DFT results

zirconium oxide ZrO2 in P42/nmc, tetragonal structure, uniaxial tension along [100], other stresses relaxed
functional: DFT-r2SCAN
small-strain Young's modulus: 235 GPa